Relaxed structures from a DFT study of Zr on Si's site near the interface of orthorhombic Hf0.5Zr0.5O2(100) on amorphous SiO2

They can include metastable forms and reference structures, such as a clean host or a free molecule. Learned potentials proposed many of the starting structures, and made any amorphous part.

A periodic cell (Hf25O174Si36Zr26, charge +2), relaxed in r2SCAN:
261
Lattice="11.3069 0 0 0.0483 11.343 0 0 0 25.8547" pbc="T T T"
O 11.166 10.286 0.035
O 6.722 1.081 0.148
O 2.864 6.01 0.143
O 4.94 7.66 0.209
O 9.3 1.879 0.27
O 0.334 6.778 0.303
O 7.26 8.842 0.259
O 4.877 4.117 0.393
O 2.433 10.916 0.358
Zr 2.426 1.842 0.936
Zr 9.114 4.118 0.92
Hf 1.088 4.971 0.907
Hf 3.554 9.292 1.005
Zr 11.295 8.61 1.167
Zr 6.831 10.705 1.245
Hf 5.92 2.782 1.339
Zr 4.645 5.849 1.263
Hf 10.464 0.619 1.422
Hf 8.235 7.403 1.391
O 8.795 10.741 1.743
O 4.259 1.604 1.771
O 10.919 3.694 1.816
O 6.592 6.206 1.85
O 1.866 8.453 1.868
O 7.696 3.332 2.416
O 2.039 3.424 2.439
O 5.329 10.1 2.388
O 0.936 1.106 2.456
O 9.921 7.938 2.55
O 8.902 5.619 2.583
O 4.175 7.936 2.64
O 6.498 1.034 2.738
O 3.23 5.605 2.658
O 11.049 10.244 2.676
O 0.714 6.139 2.934
O 5.301 4.03 3.005
O 7.496 8.666 2.987
O 3.015 10.752 3.035
O 9.792 1.628 3.107
Zr 4.606 0.524 3.593
Zr 0.271 2.871 3.597
Zr 7.067 5.124 3.627
Zr 2.43 7.348 3.587
Zr 9.276 9.714 3.698
Hf 5.654 8.605 3.936
Hf 7.957 1.83 4.003
Hf 3.441 4.091 3.995
Hf 10.319 6.319 3.995
Hf 1.258 10.911 3.962
O 3.517 2.004 4.468
O 10.338 4.259 4.51
O 5.834 6.544 4.475
O 1.26 8.819 4.498
O 8.096 11.111 4.53
O 0.525 1.309 5.035
O 5.087 10.353 5.011
O 7.313 3.576 5.058
O 2.773 5.831 5.12
O 9.583 8.109 5.053
O 1.696 3.578 5.232
O 8.474 5.858 5.229
O 3.946 8.104 5.24
O 6.194 1.319 5.346
O 10.716 10.407 5.258
O 4.699 4.265 5.725
O 0.194 6.54 5.721
O 6.966 8.823 5.729
O 2.481 11.116 5.726
O 9.181 2.034 5.753
Zr 4.592 6.358 6.241
Zr 0.09 8.657 6.244
Zr 2.343 1.836 6.276
Zr 9.135 4.096 6.276
Zr 6.873 10.911 6.271
Hf 10.403 0.663 6.585
Hf 1.397 5.158 6.637
Hf 8.148 7.432 6.575
Hf 3.651 9.71 6.557
Hf 5.873 2.895 6.658
O 6.439 6.289 7.145
O 1.943 8.597 7.125
O 4.164 1.753 7.227
O 10.984 3.994 7.156
O 8.693 10.874 7.194
O 0.864 1.157 7.604
O 9.88 8.006 7.649
O 5.393 10.264 7.629
O 7.64 3.454 7.72
O 3.176 5.685 7.713
O 8.805 5.712 7.843
O 4.291 7.996 7.812
O 11.067 10.248 7.803
O 6.551 1.167 8.01
O 2.04 3.427 7.96
O 0.783 6.298 8.331
O 9.802 1.775 8.402
O 5.266 4.001 8.446
O 3.12 10.816 8.423
O 7.52 8.647 8.512
Zr 0.216 2.913 8.932
Zr 6.95 5.247 8.906
Zr 2.513 7.476 8.87
Zr 9.255 9.808 8.873
Zr 4.781 0.648 8.983
Hf 10.261 6.463 9.134
Hf 1.243 10.862 9.122
Hf 5.607 8.731 9.163
Hf 7.971 1.976 9.318
Hf 3.45 4.12 9.367
O 1.199 8.792 9.639
O 10.385 4.419 9.799
O 5.801 6.713 9.756
O 0.69 1.268 10.115
O 3.622 2.023 10.065
O 8.327 11.33 10.064
O 9.616 8.184 10.241
O 2.769 5.898 10.291
O 10.742 10.431 10.346
O 5.424 10.462 10.276
O 7.367 3.737 10.416
O 8.463 5.965 10.376
O 3.895 8.29 10.459
O 1.667 3.589 10.649
O 6.228 1.577 10.663
O 9.309 2.281 11.028
O 0.037 6.582 11.01
O 4.76 4.469 11.084
O 2.23 10.891 11.085
Zr 9.14 4.262 11.436
Zr 0.148 8.723 11.428
Zr 2.22 1.587 11.51
Zr 4.499 6.577 11.482
O 7.31 9.179 11.507
Hf 10.058 0.493 11.659
Hf 8.454 7.411 11.794
Zr 6.851 11.257 11.774
Hf 1.276 5.305 11.86
Hf 5.883 3.155 12.133
O 6.436 6.907 12.284
O 1.805 8.403 12.358
O 10.915 3.998 12.515
Hf 3.261 9.717 12.479
O 0.318 1.476 12.629
O 8.455 0.298 12.713
O 3.044 5.88 12.864
O 10.032 8.021 12.928
O 10.815 10.294 12.943
O 3.485 0.656 12.966
O 8.828 5.78 12.977
O 7.642 9.066 12.955
O 4.338 7.982 13.08
O 5.99 1.326 13.176
O 1.913 3.262 13.287
O 7.275 3.99 13.325
Si 0.301 2.873 13.429
O 5.355 10.3 13.421
O 4.445 3.355 13.542
O 0.818 5.878 13.781
Si 4.815 0.471 13.914
Zr 6.067 8.071 13.893
Si 10.316 9.194 14.037
Si 7.859 5.268 14.214
Si 2.286 6.151 14.35
Si 3.136 3.51 14.43
O 2.679 9.92 14.369
O 6.837 6.431 14.749
O 11.057 2.688 14.878
O 0.28 8.76 14.899
O 9.063 9.371 15.074
O 2.905 4.906 15.193
O 2.532 7.461 15.254
Si 1.836 8.936 15.318
O 4.752 0.681 15.517
O 2.844 2.34 15.506
O 8.788 4.931 15.488
O 0.336 0.256 15.96
Si 11.067 1.746 16.195
Si 4.061 1.849 16.454
O 9.554 7.285 16.529
O 9.507 1.581 16.566
O 5.028 3.158 16.596
Si 9.157 8.85 16.646
Si 9.45 5.691 16.78
O 1.697 9.517 16.837
O 10.853 4.963 17.105
Si 0.45 10.502 17.183
O 0.575 2.585 17.307
O 7.485 3.003 17.369
O 7.688 9.041 17.366
O 10.33 9.709 17.354
Si 6.037 3.53 17.816
O 3.608 1.405 17.941
Si 8.72 2.115 17.87
O 8.635 5.469 18.135
Si 11.125 3.74 18.155
O 6.099 5.105 18.206
O 0.612 0.054 18.511
O 8.176 0.834 18.666
O 9.766 3.027 18.719
Si 7.046 8.836 18.89
O 5.558 2.675 19.096
Si 7.357 5.743 19.051
O 5.437 8.968 19.166
O 7.348 7.321 19.302
Si 4.226 1.816 19.41
O 0.71 4.239 19.374
O 1.252 6.846 19.666
O 7.771 9.89 19.863
O 0.625 9.358 19.964
Si 0.276 10.918 20.011
Si 8.484 11.326 20.009
O 4.664 0.477 20.168
O 10.031 11.103 20.293
Si 1.164 5.392 20.382
O 3.093 8.632 20.426
O 3.289 2.642 20.453
O 7.502 5.011 20.473
Si 1.542 8.188 20.535
Si 4.692 8.718 20.614
O 2.638 5.102 20.947
O 1.012 0.416 21.122
O 7.877 0.839 21.23
O 5.088 4.364 21.201
O 5.237 7.379 21.348
Si 3.58 3.914 21.454
Si 4.673 0.089 21.747
Si 6.585 4.576 21.731
O 0.171 5.489 21.662
O 5.077 9.868 21.694
O 1.01 7.938 22.051
O 7.178 3.199 22.3
O 3.25 0.322 22.414
Si 7.197 1.602 22.442
Si 1.689 0.626 22.558
O 5.712 0.989 22.597
Si 0.428 6.616 22.805
O 6.507 5.719 22.881
Si 5.488 6.981 22.901
O 1.426 2.119 23.133
O 3.401 3.687 23.054
O 4.094 6.673 23.649
O 10.381 6.771 23.668
O 6.201 8.187 23.744
O 1.176 10.918 23.668
O 8.09 1.344 23.777
O 1.601 6.222 23.835
Si 2.523 2.843 24.121
Si 2.818 6.939 24.638
O 3.32 1.729 24.966
O 2.652 8.471 25.142
Si 5.893 8.674 25.232
Si 7.928 1.898 25.259
Si 10.182 6.448 25.253
Si 1.119 11.107 25.251
O 1.872 3.578 25.474
O 10.681 4.795 25.5
O 7.443 3.406 25.617
O 5.215 10.104 25.602
O 0.589 1.236 25.783
O 8.638 5.903 25.816
O 9.681 7.994 25.849

A periodic cell (Hf25O174Si36Zr26, charge +2), relaxed in r2SCAN:
261
Lattice="11.3069 0 0 0.0483 11.343 0 0 0 25.8547" pbc="T T T"
O 11.185 10.284 0.031
O 6.735 1.078 0.162
O 2.886 6.009 0.151
O 4.96 7.646 0.199
O 7.272 8.844 0.244
O 9.308 1.898 0.296
O 0.349 6.786 0.311
O 4.877 4.112 0.408
O 2.451 10.913 0.362
Zr 2.43 1.846 0.944
Zr 9.119 4.129 0.937
Hf 1.1 4.979 0.926
Hf 3.558 9.271 0.99
Zr 11.293 8.614 1.177
Zr 4.651 5.845 1.281
Zr 6.83 10.696 1.257
Hf 10.47 0.619 1.427
Hf 5.921 2.782 1.361
Hf 8.234 7.405 1.387
O 8.794 10.748 1.745
O 4.258 1.604 1.787
O 10.924 3.7 1.828
O 6.599 6.204 1.86
O 1.869 8.458 1.864
O 7.694 3.334 2.438
O 5.323 10.104 2.404
O 0.936 1.101 2.459
O 2.038 3.416 2.454
O 8.902 5.618 2.585
O 4.178 7.924 2.631
O 9.909 7.941 2.554
O 3.212 5.598 2.657
O 11.042 10.244 2.679
O 6.493 1.034 2.758
O 0.704 6.146 2.938
O 5.294 4.04 3.016
O 7.484 8.682 2.969
O 9.788 1.625 3.119
O 3.015 10.752 3.053
Zr 4.598 0.52 3.608
Zr 0.263 2.867 3.606
Zr 7.066 5.125 3.641
Zr 2.43 7.348 3.59
Zr 9.263 9.718 3.701
Hf 5.647 8.609 3.944
Hf 7.952 1.828 4.021
Hf 3.433 4.093 4.011
Hf 10.306 6.321 3.998
Hf 1.257 10.898 3.968
O 3.516 2.001 4.486
O 10.34 4.262 4.527
O 5.826 6.548 4.483
O 1.233 8.806 4.488
O 8.088 11.112 4.546
O 0.519 1.294 5.034
O 7.298 3.573 5.074
O 2.757 5.831 5.118
O 9.569 8.114 5.059
O 5.077 10.358 5.053
O 1.684 3.564 5.241
O 8.464 5.852 5.23
O 3.936 8.11 5.238
O 10.703 10.408 5.261
O 6.19 1.317 5.382
O 4.688 4.267 5.739
O 0.177 6.544 5.722
O 6.953 8.824 5.697
O 2.479 11.091 5.735
O 9.172 2.04 5.775
Zr 0.072 8.656 6.241
Zr 2.323 1.802 6.27
Zr 9.104 4.105 6.288
Zr 4.589 6.369 6.255
Zr 6.86 10.9 6.295
Hf 10.379 0.654 6.586
Hf 1.348 5.154 6.619
Hf 8.125 7.444 6.595
Hf 3.682 9.696 6.602
Hf 5.859 2.901 6.682
O 1.95 8.585 7.104
O 10.947 3.981 7.178
O 6.434 6.249 7.159
O 8.68 10.883 7.196
O 4.131 1.788 7.262
O 0.822 1.158 7.601
O 7.619 3.454 7.744
O 3.134 5.665 7.683
O 9.895 7.981 7.653
O 5.417 10.263 7.732
O 4.331 7.97 7.826
O 11.044 10.239 7.798
O 1.984 3.409 7.945
O 8.804 5.704 7.863
O 6.51 1.187 8.046
O 0.751 6.268 8.34
O 7.526 8.589 8.361
O 3.085 10.848 8.392
O 9.772 1.761 8.472
O 5.231 4.024 8.48
Zr 2.497 7.481 8.81
Zr 6.971 5.248 8.925
Zr 9.239 9.77 8.863
Zr 4.744 0.654 9.011
Zr 0.147 2.916 8.957
Hf 1.215 10.879 9.105
Hf 3.361 4.067 9.248
Hf 10.233 6.463 9.182
Hf 5.693 8.741 9.313
Hf 7.933 1.939 9.37
O 1.179 8.797 9.594
O 5.774 6.67 9.85
O 10.322 4.396 9.876
O 8.261 11.263 10.018
O 0.699 1.277 10.109
O 3.588 2.05 10.058
O 2.731 5.838 10.243
O 9.658 8.211 10.25
O 10.732 10.447 10.347
O 7.348 3.704 10.414
O 8.417 6.037 10.418
O 3.822 8.283 10.37
O 5.1 10.476 10.426
O 6.238 1.458 10.723
O 1.627 3.58 10.661
O 0.056 6.598 11.037
O 7.015 8.931 11.002
O 2.195 10.872 11.072
O 9.168 2.206 11.201
O 4.733 4.281 11.152
Zr 4.326 6.524 11.381
Zr 0.244 8.739 11.429
Zr 2.203 1.569 11.523
Zr 9.033 4.288 11.511
Hf 10.025 0.421 11.698
Zr 6.832 10.963 11.711
Hf 8.374 7.644 11.807
Hf 1.211 5.269 11.879
O 5.675 5.054 12.021
O 1.96 8.345 12.246
Hf 3.442 9.684 12.239
Hf 6.005 2.958 12.265
O 0.279 1.491 12.609
O 10.85 4.02 12.584
O 8.544 11.038 12.644
O 3.014 5.808 12.834
O 4.681 7.889 12.819
O 3.6 0.6 12.867
O 8.506 5.879 12.903
O 10.007 8.163 12.892
O 11.065 10.333 12.956
O 6.161 1.146 13.238
O 1.888 3.213 13.308
O 7.527 3.734 13.392
O 5.394 10.201 13.444
Si 0.257 2.858 13.45
O 7.435 8.336 13.502
O 4.459 3.131 13.568
O 0.833 5.854 13.834
Si 4.874 0.384 13.898
Si 10.455 9.264 14.03
Si 7.701 5.203 14.169
O 2.899 9.797 14.216
Si 2.331 6.071 14.341
Zr 5.853 8.045 14.348
Si 3.145 3.407 14.428
O 6.381 6.093 14.54
O 0.44 8.668 14.786
O 11.022 2.624 14.901
O 9.318 9.57 15.142
O 2.963 4.825 15.167
O 2.728 7.408 15.163
Si 1.995 8.891 15.176
O 4.756 0.624 15.499
O 2.822 2.266 15.527
O 8.667 5.109 15.451
O 0.416 0.24 15.992
Si 11.072 1.698 16.232
Si 4.081 1.8 16.435
O 5.027 3.133 16.534
O 9.615 7.349 16.482
O 9.523 1.476 16.635
Si 9.446 5.76 16.722
Si 9.312 8.931 16.655
O 1.879 9.495 16.69
O 10.813 4.94 16.992
Si 0.653 10.452 17.167
O 0.547 2.574 17.341
O 7.495 3.041 17.256
O 7.816 9.114 17.366
O 10.544 9.656 17.421
Si 6.047 3.565 17.727
O 3.674 1.375 17.937
Si 8.682 2.136 17.851
Si 11.079 3.775 18.113
O 6.129 5.152 18.092
O 8.67 5.548 18.103
O 1.005 11.265 18.515
O 8.015 0.95 18.707
O 9.714 3.078 18.682
Si 7.13 8.9 18.887
O 5.574 2.76 19.04
Si 7.362 5.782 18.988
O 5.515 9.062 19.163
O 0.65 4.334 19.315
O 7.346 7.36 19.258
Si 4.283 1.848 19.388
O 1.281 6.903 19.676
O 7.894 9.923 19.864
Si 8.488 0.06 19.97
Si 0.364 10.949 19.973
O 10.123 11.318 19.964
O 0.548 9.368 20.133
O 4.779 0.541 20.167
O 3.311 2.646 20.419
O 7.475 5.032 20.399
Si 1.157 5.434 20.357
O 3.11 8.72 20.362
Si 1.574 8.227 20.573
Si 4.716 8.779 20.587
O 2.623 5.086 20.908
O 1.01 0.452 21.138
O 5.082 4.371 21.191
O 8.038 0.808 21.303
O 5.222 7.423 21.32
Si 3.574 3.914 21.435
O 0.177 5.522 21.648
Si 4.723 0.139 21.741
Si 6.592 4.588 21.679
O 5.087 9.909 21.689
O 1.148 7.908 22.108
O 7.222 3.213 22.221
O 3.289 0.401 22.377
Si 7.272 1.623 22.436
Si 1.718 0.653 22.561
O 5.79 1.002 22.59
O 6.525 5.744 22.817
Si 0.475 6.604 22.823
Si 5.49 6.997 22.867
O 3.397 3.69 23.037
O 1.426 2.134 23.149
O 4.105 6.662 23.623
O 10.424 6.783 23.676
O 6.197 8.196 23.726
O 1.237 10.924 23.669
O 8.127 1.407 23.797
O 1.623 6.158 23.86
Si 2.53 2.858 24.129
Si 2.841 6.917 24.633
O 3.329 1.741 24.97
O 2.672 8.453 25.126
Si 5.902 8.67 25.223
Si 7.934 1.915 25.288
Si 10.2 6.453 25.26
Si 1.141 11.108 25.253
O 1.882 3.586 25.487
O 10.691 4.802 25.517
O 7.439 3.417 25.648
O 5.221 10.096 25.607
O 0.601 1.234 25.785
O 8.648 5.909 25.813
O 9.691 7.997 25.852

A periodic cell (Hf25O174Si36Zr26, charge +1, net moment 1 μB), relaxed in r2SCAN:
261
Lattice="11.3069 0 0 0.0483 11.343 0 0 0 25.8547" pbc="T T T"
O 11.181 10.264 0.041
O 2.873 5.993 0.144
O 6.739 1.041 0.163
O 4.956 7.634 0.199
O 7.274 8.828 0.226
O 9.312 1.857 0.265
O 0.346 6.766 0.299
O 4.88 4.092 0.399
O 2.446 10.902 0.368
Zr 2.428 1.828 0.949
Zr 9.122 4.097 0.923
Hf 1.094 4.961 0.936
Hf 3.559 9.27 1.015
Zr 11.294 8.59 1.179
Hf 5.922 2.755 1.349
Zr 4.649 5.827 1.272
Zr 6.841 10.663 1.272
Hf 10.469 0.602 1.435
Hf 8.234 7.381 1.375
O 8.806 10.733 1.743
O 4.259 1.579 1.779
O 10.927 3.663 1.817
O 6.603 6.177 1.838
O 1.865 8.438 1.865
O 7.7 3.303 2.417
O 2.042 3.395 2.446
O 5.311 10.084 2.398
O 0.944 1.075 2.467
O 9.91 7.913 2.542
O 8.913 5.59 2.557
O 4.171 7.902 2.617
O 3.223 5.575 2.655
O 11.044 10.222 2.689
O 6.496 1.005 2.752
O 0.716 6.115 2.914
O 7.481 8.689 2.919
O 5.302 4.004 3.004
O 9.796 1.607 3.113
O 3.012 10.724 3.055
Zr 4.6 0.502 3.612
Zr 0.279 2.836 3.613
Zr 7.076 5.096 3.623
Zr 2.436 7.333 3.596
Zr 9.273 9.688 3.705
Hf 5.648 8.592 3.931
Hf 7.961 1.802 4.017
Hf 3.445 4.068 4.007
Hf 10.325 6.287 3.991
Hf 1.256 10.879 3.989
O 5.834 6.529 4.441
O 3.512 1.977 4.477
O 10.353 4.224 4.506
O 1.244 8.788 4.492
O 8.11 11.095 4.539
O 9.593 8.076 5.027
O 5.075 10.339 5.044
O 0.52 1.279 5.057
O 7.31 3.542 5.056
O 2.776 5.811 5.114
O 1.698 3.55 5.235
O 8.485 5.802 5.173
O 3.939 8.095 5.216
O 10.707 10.38 5.284
O 6.198 1.286 5.355
O 6.985 8.814 5.606
O 4.693 4.234 5.719
O 0.202 6.509 5.707
O 2.474 11.083 5.742
O 9.18 1.997 5.772
Zr 4.599 6.351 6.238
Zr 2.333 1.804 6.293
Zr 9.129 4.067 6.271
Zr 0.083 8.634 6.272
Zr 6.873 10.875 6.272
Hf 8.144 7.408 6.521
Hf 10.382 0.618 6.641
Hf 1.405 5.138 6.638
Hf 3.669 9.689 6.598
Hf 5.873 2.875 6.665
O 6.452 6.185 7.064
O 1.956 8.575 7.118
O 4.163 1.723 7.229
O 10.983 3.98 7.161
O 8.669 10.85 7.232
O 0.85 1.136 7.636
O 9.892 7.948 7.608
O 7.642 3.433 7.719
O 3.192 5.662 7.701
O 5.423 10.254 7.707
O 8.817 5.673 7.797
O 4.344 7.97 7.778
O 11.026 10.211 7.844
O 6.555 1.158 8.017
O 2.042 3.406 7.952
O 7.492 8.515 8.166
O 0.801 6.267 8.325
O 5.269 3.961 8.445
O 3.097 10.808 8.422
O 9.79 1.78 8.451
Zr 0.206 2.92 8.93
Zr 6.968 5.247 8.874
Zr 2.565 7.46 8.852
Zr 9.096 9.695 8.914
Zr 4.782 0.653 9.003
Hf 10.264 6.401 9.107
Hf 1.212 10.833 9.134
Hf 5.693 8.731 9.234
Hf 7.939 1.995 9.357
Hf 3.468 4.106 9.36
O 1.245 8.78 9.639
O 5.776 6.663 9.696
O 10.325 4.373 9.819
O 3.595 2.018 10.039
O 8.341 0.036 10.104
O 0.585 1.253 10.163
O 9.7 8.111 10.154
O 2.777 5.871 10.278
O 7.337 3.753 10.419
O 8.42 6.016 10.35
O 3.906 8.24 10.381
O 10.723 10.369 10.376
O 5.234 10.476 10.417
O 7.366 9.131 10.5
O 6.24 1.499 10.62
O 1.643 3.571 10.631
O 0.081 6.559 10.992
O 4.741 4.411 11.101
O 2.201 10.928 11.098
O 9.18 2.285 11.194
Zr 0.155 8.664 11.398
Zr 2.23 1.601 11.511
Zr 9.069 4.363 11.494
Zr 4.507 6.576 11.465
Hf 10.191 0.562 11.582
Zr 6.91 10.925 11.621
Hf 8.295 7.653 11.68
Hf 1.302 5.291 11.847
Hf 5.929 3.092 12.096
O 6.411 6.999 12.203
O 1.791 8.453 12.373
O 10.898 4.035 12.513
Hf 3.257 9.778 12.51
O 0.371 1.529 12.655
O 8.534 0.365 12.764
O 3.057 5.913 12.845
O 9.912 8.183 12.842
O 8.796 5.938 12.913
O 7.489 9.238 12.925
O 3.509 0.738 12.952
O 4.333 8.051 12.991
O 10.709 10.457 13.004
O 6.085 1.238 13.084
O 7.32 4.066 13.244
O 1.933 3.335 13.275
Si 0.317 2.938 13.432
O 5.225 10.303 13.524
O 4.506 3.312 13.563
O 0.833 5.891 13.771
Zr 6.082 8.225 13.846
Si 4.862 0.533 13.88
Si 10.234 9.28 14.016
Si 7.848 5.391 14.141
Si 2.301 6.189 14.325
Si 3.177 3.551 14.409
O 2.584 10.004 14.358
O 6.813 6.524 14.683
O 0.219 8.78 14.823
O 11.079 2.738 14.883
O 9.042 9.453 15.114
O 2.964 4.96 15.163
O 2.506 7.515 15.213
Si 1.767 8.969 15.268
O 8.769 5.025 15.427
O 4.794 0.794 15.483
O 2.833 2.404 15.503
O 0.311 0.293 15.977
Si 11.053 1.788 16.19
Si 4.064 1.914 16.432
O 9.486 1.644 16.549
O 9.566 7.34 16.531
O 4.998 3.244 16.605
Si 9.425 5.743 16.739
Si 9.146 8.897 16.657
O 1.633 9.511 16.804
O 10.815 4.988 17.081
Si 0.432 10.53 17.187
O 0.55 2.612 17.323
O 7.463 3.069 17.352
O 7.679 9.061 17.388
O 10.305 9.76 17.389
Si 6.018 3.596 17.814
O 3.624 1.44 17.918
Si 8.692 2.171 17.851
Si 11.094 3.782 18.143
O 8.601 5.527 18.095
O 6.075 5.166 18.222
O 0.657 0.052 18.523
O 8.139 0.887 18.642
O 9.733 3.076 18.715
Si 7.037 8.866 18.905
O 5.558 2.72 19.09
Si 7.351 5.788 19.05
O 5.425 8.983 19.166
Si 4.233 1.845 19.39
O 0.689 4.284 19.354
O 7.356 7.36 19.35
O 1.258 6.873 19.672
O 7.744 9.946 19.866
Si 8.416 0.039 19.984
O 0.57 9.367 20.005
Si 0.264 10.937 20.013
O 4.678 0.506 20.147
O 10.016 11.165 20.24
O 3.29 2.657 20.44
Si 1.164 5.414 20.375
O 3.068 8.689 20.419
O 7.503 5.019 20.456
Si 1.526 8.214 20.549
Si 4.671 8.746 20.61
O 2.636 5.107 20.938
O 0.984 0.422 21.143
O 7.881 0.897 21.214
O 5.085 4.376 21.213
O 5.193 7.398 21.341
Si 3.575 3.92 21.454
Si 4.672 0.119 21.727
Si 6.589 4.597 21.722
O 0.173 5.501 21.656
O 5.071 9.896 21.682
O 1.022 7.941 22.069
O 7.183 3.229 22.314
O 3.246 0.353 22.386
Si 7.197 1.631 22.442
Si 1.684 0.632 22.569
O 5.711 1.016 22.58
Si 0.437 6.612 22.813
O 6.52 5.756 22.853
Si 5.473 6.996 22.889
O 1.414 2.12 23.149
O 3.387 3.681 23.051
O 4.096 6.65 23.645
O 10.389 6.755 23.67
O 6.174 8.212 23.722
O 1.2 10.909 23.678
O 8.081 1.345 23.775
O 1.611 6.206 23.832
Si 2.521 2.838 24.134
Si 2.826 6.922 24.643
O 3.32 1.718 24.965
O 2.666 8.456 25.137
Si 5.891 8.666 25.228
Si 7.931 1.871 25.272
Si 10.193 6.428 25.257
Si 1.133 11.091 25.264
O 1.879 3.569 25.489
O 10.694 4.78 25.511
O 7.442 3.377 25.626
O 5.213 10.088 25.62
O 0.598 1.218 25.791
O 8.644 5.88 25.798
O 9.688 7.974 25.845
